Computed values

crystal  symmetry  system  theory  remark  result
IGZO (InGaZnO4)  P2/m  N-Li pair (N_O–Li_Zn), ordered-cation cell, O site, neighbours 2 Ga + 2 Zn, d_avg = 2.03 Å, M = 2 μB (q = +2), M = 1 μB (q = +1), metastable at q = +2  HISS  one charge is never the lowest (negative U); this method missed its lab check  trap level Et − Ev (+1/+2) 1.45 eV; trap depth Ec − Et (+1/+2) 2.59 eV
c-boron nitride  -  C-C pair (C_N–C_N), most stable configuration of each charge state  DD-r²SCAN  not checked against measurements  trap level Et − Ev (-1/0) 1.98 eV; dε(0/-1)/dP, referenced to the VBM 3 meV/GPa; pressure derivative of the (0/-1) level depth below the conduction-band minimum 1 meV/GPa
ferroelectric orthorhombic hafnia  -  substitutional W on the Hf site, overall spin moment 1 μB when the defect charge is +1, 2 μB when it is 0  HISS  this method missed its lab check  trap level Et − Ev (0/+1) 3.86 eV; trap depth Ec − Et (0/+1) 3.11 eV
interstitial Nb inside the layer in free-standing monolayer 2H-MoS2  -  -  HSE06  the same atoms are lower as another defect; such values missed their lab check  trap level Et − Ev (-1/0) 1.35 eV; trap depth Ec − Et (-1/0) 0.87 eV; ε(0/-1) vs. vacuum -5.02 eV
ordered Mg0.125Zn0.875Se  F-43m  substitutional P on the Zn site, ordered-alloy host, Wyckoff position 24g, coordinated by 4 Se atoms (mean bond length 2.46 Å)  G0W0@r²SCAN + r²SCAN relaxation energies  a charge may not be stable; an unsure finite-size correction; the host's gap may be too narrow; not converged with the cell's size; not checked against measurements  trap level Et − Ev (+2/+3) 0.48 eV
CaF2  Fm-3m  interstitial Co  r²SCAN with HSE06 band edges  a lower state may be missing; less sure for a partly filled d or f shell; an unsure finite-size correction; the carriers may be the host's own; a charge may not be stable; the host's gap may be too narrow  trap level Et − Ev (+2/+3) 0.60 eV; trap depth Ec − Et (+2/+3) 8.85 eV
OH on S's site in free-standing monolayer PdS2 (pentagonal)  -  -  rev-vdW-DF2  such values missed their lab check  trap level Et − Ev (0/+1) -0.28 eV; trap depth Ec − Et (0/+1) 1.58 eV; ε(+1/0) vs. vacuum -6.06 eV; trap level Et − Ev (-1/0) 0.81 eV; trap depth Ec − Et (-1/0) 0.49 eV; ε(0/-1) vs. vacuum -4.97 eV
rutile germania  P42/mnm  substitutional Os on the Ge site, overall spin moment 2 μB when the defect charge is 0, 1 μB when it is -1  HSE06  -  trap level Et − Ev (-1/0) 3.73 eV; trap depth Ec − Et (-1/0) 0.04 eV
monoclinic gallium(III) oxide  -  substitutional Ca on the Ga site, 4i site, CN = 6 (O), mean d = 2.00 Å  DD-RSH-CAM  the host's gap may be too wide; this method missed its lab check  trap level Et − Ev (-1/+1) 1.96 eV; trap depth Ec − Et (-1/+1) 3.77 eV
excess Ca atom in non-crystalline Zn2SiO4  -  mean of per-cell minimum-energy sites  r²SCAN+rVV10 on r²SCAN geometries  not checked against measurements; a learned potential made the glass; charge or spin leaves the guest in some cells; a charge between them is left out, as it didn't stay on the guest  trap level Et − Ev (0/+2) 2.57 eV
zinc-blende GaAs  F-43m  interstitial Mo, in its lowest form at each charge  r²SCAN  -  trap level Et − Ev (+1/+2) 0.17 eV; dε(+2/+1)/dP, referenced to the VBM -23 meV/GPa; pressure derivative of the (+2/+1) level depth below the conduction-band minimum 133 meV/GPa
paraguanajuatite (bismuth(III) selenide)  -  Cu at an interstitial site  HSE06 + a hydrogenic model with r²SCAN's band mass  a lower state may be missing; spin-orbit coupling matters here, and is left out; less sure for a partly filled d or f shell; this method missed its lab check  trap level Et − Ev (0/+1) 0.84 eV; trap depth Ec − Et (0/+1) 0.00 eV
rhombohedral BTO  R3m  substitutional Ca on the Ti site  r²SCAN with HSE06 band edges  the host's gap is unsure; the carriers probably lie mostly on the host's atoms  trap level Et − Ev (-2/0) 0.71 eV; trap depth Ec − Et (-2/0) 3.25 eV
Co on Mo's site beside a vacancy of Te in free-standing monolayer 2H-MoTe2  -  -  r²SCAN+rVV10 + SOC  such values missed their lab check  trap level Et − Ev (-1/0) 0.58 eV; trap depth Ec − Et (-1/0) 0.46 eV; ε(0/-1) vs. vacuum -4.37 eV; trap level Et − Ev (-2/-1) 1.22 eV; trap depth Ec − Et (-2/-1) -0.19 eV; ε(-1/-2) vs. vacuum -3.72 eV
Zn4SeS3  P-43m  C on Se's site, an ordered alloy  DD-RSH-CAM  -  trap level Et − Ev (-2/-1) 2.34 eV; trap depth Ec − Et (-2/-1) 1.37 eV
sapphire (aluminum oxide)  -  substitutional Mo on the Al site, overall spin moment 1 μB when the defect charge is +2, 2 μB when it is +1  HISS  this method missed its lab check  trap level Et − Ev (+1/+2) 2.59 eV; trap depth Ec − Et (+1/+2) 6.85 eV
an extra Ag atom in porous organosilicate glass (SiCOH) with two methyl groups to three Si  -  mean over cells' lowest sites  r²SCAN+rVV10 on r²SCAN geometries  not checked against measurements; the glass is a bond-switching model  trap level Et − Ev (0/+1) 3.70 eV; trap level Et − Ev (-1/0) 4.62 eV
ordered Ga0.75Al0.25P  P-43m  Zn at an interstitial site, alloy with ordered site occupancies  DD-RSH-CAM  a lower state may be missing; the guest may have taken a host atom's site; this method missed its lab check  trap level Et − Ev (0/+2) 1.45 eV; trap depth Ec − Et (0/+2) 0.92 eV
alpha-quartz silica  -  N-B pair (N_O–B_Si), most stable configuration of each charge state  DD-r²SCAN  the spin is unsure; its two charges lie on unlike sites or axes; not checked against measurements  trap level Et − Ev (0/+1) 3.75 eV; dε(+1/0)/dP, referenced to the VBM 117 meV/GPa; pressure derivative of the (+1/0) level depth below the conduction-band minimum 12 meV/GPa
monoclinic zirconium dioxide  P21/c  substitutional Nb on the Zr site, overall spin moment 1 μB when the defect charge is 0, 2 μB when it is -1  HISS  this method missed its lab check  trap level Et − Ev (-1/0) 4.98 eV; trap depth Ec − Et (-1/0) 1.15 eV
As_W defect in a free-standing 2H-WSe2 monolayer  -  -  rev-vdW-DF2  such values missed their lab check  trap level Et − Ev (-2/-1) 2.02 eV; trap depth Ec − Et (-2/-1) -0.42 eV; ε(-1/-2) vs. vacuum -3.29 eV
zinc-blende ZnS  F-43m  Cu at an interstitial site  r²SCAN with HSE06 band edges  a lower state may be missing; less sure for a partly filled d or f shell; a charge may not be stable; the host's gap may be too narrow  trap level Et − Ev (-1/+1) 3.32 eV; trap depth Ec − Et (-1/+1) 0.06 eV
C  Fd-3m  Mg on C's site, net spin 2 μB at charge 0 and 1 μB at charge -1  HSE06  -  trap level Et − Ev (-1/0) 2.10 eV; trap depth Ec − Et (-1/0) 3.19 eV
wurtzite beryllium oxide  P63mc  Au at an interstitial site  r²SCAN with HSE06 band edges  a lower state may be missing; spin-orbit coupling matters here, and is left out; less sure for a partly filled d or f shell; a charge may not be stable; the carriers may be the host's own; an unsure finite-size correction; the host's gap may be too narrow  trap level Et − Ev (+3/+4) 0.20 eV; trap depth Ec − Et (+3/+4) 9.37 eV